Simulation summary

crystal  space group  system  method  remark  result
gaseous SiMe2(OSiMe3)  -  name: dimethyl(trimethylsiloxo)silicon  binary-encounter-Bethe (BEB) theory on Hartree-Fock orbitals with an ωB97M-V threshold  not checked against measurements  total electron-impact ionization cross section at 8 eV 0.210 Å²; total electron-impact ionization cross section at 10 eV 0.596 Å²; total electron-impact ionization cross section at 12 eV 1.04 Å²; total electron-impact ionization cross section at 15 eV 2.50 Å²; total electron-impact ionization cross section at 20 eV 7.53 Å²; total electron-impact ionization cross section at 30 eV 14.8 Å²
rock-salt hafnium(IV) carbide  -  -  rev-vdW-DF2  not checked against measurements  harmonic ΔG of formation at 200 °C -1.020 eV per atom; harmonic ΔG of formation at 300 °C -1.016 eV per atom; harmonic ΔG of formation at 400 °C -1.013 eV per atom
gas-phase reaction PH2(NCO) → PH + HNCO  -  -  CCSD(T)//PBE0-D3(BJ)  not checked against measurements  ΔrH(298 K) 199.7 kJ/mol
bare Mo(110)  -  reaction MoCl5 → MoCl4* + Cl* at a full inhibitor layer of pyrrole (bound by pyrrole → C4H4N* + ½ H2; 4.6 per nm²), less one molecule per cell,, 1.54 nm² cell  optB88-vdW//r²SCAN+rVV10  not checked against measurements; other bonds change too; the inhibitors move aside, over an unknown barrier  ΔE_rxn (separated reactants → adsorbed products) -3.18 eV
gas-phase ion-pair formation e⁻ + Ru(CO)4(PMe3) → Ru(CO)3(PMe3)⁻ + CO⁺ + e⁻  -  -  PBE0-D3(BJ)//ωB97X-D3(BJ)  not checked against measurements  thermochemical onset at 0 K 14.36 eV
cubic Ir (iridium)  Fm-3m, cubic  Te_Ir at the ISF on the (111) plane  RPBE on r²SCAN geometries  not checked against measurements  segregation energy at the site closest to the fault plane (negative = bound) -0.308 eV
amorphous SiO2 with 4.1 OH per 100 Å² of surface  -  reaction O-H* + Hf(OtBu)4 → O-Hf(OtBu)3* + tBuOH (Hf(OtBu)4 = tetrakis(tert-butoxo)hafnium) at a full inhibitor layer of acetic acid (bound by AcOH + OH* → C2H3O2* + H2O; 3.4 per nm²), cell footprint 1.45 nm², gas pressure set to 10 Pa  transition-state theory on optB88-vdW//r²SCAN+rVV10  not checked against measurements; an unconfirmed saddle; one patch of a glass that a learned potential made; the separated products may be too high; the slab has a lower form; with estimated vibrations  log10 of the net turnover frequency in s⁻¹ at 150 °C, neglecting competing reactions 3.2; log10 of the net turnover frequency in s⁻¹ at 250 °C, neglecting competing reactions 1.7; log10 of the net turnover frequency in s⁻¹ at 350 °C, neglecting competing reactions 0.5
rutile TiO2  -  (110) film at -1% biaxial strain, space group Imma, the ideal rutile cell's axes a ≤ b  r²SCAN+rVV10  this method missed its lab check; r2SCAN+rVV10 missed a lab check of how strain shifts anatase's soft mode; undoped rutile TiO2 comes out much too soft  frequency of the soft mode polarized along a 97 cm^-1; soft-mode wavenumber along b 97 cm^-1; wavenumber of the soft transverse optical phonon polarised along c 98 cm^-1; soft-mode fraction of the ionic dielectric tensor component ε_ion,aa 0.17; soft-mode fraction of the ionic dielectric tensor component ε_ion,bb 0.17; fractional soft-mode contribution to ε_ion along c 0.31
NH2- and H-covered AlN(10-10), each outermost Al bearing one NH2 and each outermost N one H  -  reaction N-H* + WF6 → N-WF5* + HF (first ligand exchange), A = 0.93 nm² per surface cell  HSE06-D3(BJ)//r²SCAN+rVV10  r2SCAN+rVV10 missed its lab check on barriers; other bonds change too  energy barrier measured from the adsorbed state 0.89 eV; ETS relative to separated reactants -0.57 eV; reverse barrier from the adsorbed products 1.23 eV; overall energy barrier including desorption (largest rise from any state to a later one) 0.89 eV
amorphous multicomponent oxide with In, Ga and Zn cations in a mole ratio of 3:1:1  -  O atom (bonded to 2 In, 1 Ga and 1 Zn; 3.44 Å from the defect) at an O vacancy (charge +2; the missing O was bonded to 1 In and 3 Zn; nearest metals Zn at 2.2 Å, Zn at 2.6 Å, In at 2.7 Å, Zn at 2.7 Å and Zn at 3.3 Å)  r2SCAN meta-GGA  not checked against measurements; a learned potential made the glass; without the cell's charged background, about 0.2 eV higher per unit of positive charge; with the core hole its sign may differ  initial-state O 1s binding energy relative to the average for oxygen in the defect-free film 0.24 eV; initial-state O 1s core-level shift (CLS) from the same atom's binding energy in the pristine structure -0.15 eV
orthorhombic TiIrSi  Pnma, orthorhombic  r2SCAN cell and atomic positions, with c > a > b  r²SCAN + spin-orbit coupling  -  a-axis ρ₀λ figure of merit in the constant-mean-free-path approximation 24.9 ×10⁻¹⁶ Ω m²; ρλ along the b axis at constant λ 17.4 ×10⁻¹⁶ Ω m²; ρ₀λ product along c (constant mean free path approximation) 16.4 ×10⁻¹⁶ Ω m²; ρ·λ (constant-MFP model, with ρ taken as 3/Tr σ) 18.9 ×10⁻¹⁶ Ω m²
gas-phase ion-pair dissociation e⁻ + S3 → S2⁺ + S⁻ + e⁻  -  parent molecule: trisulfur  PBE0-D3(BJ)//ωB97X-D3(BJ)  not checked against measurements  thermochemical onset at 0 K 10.05 eV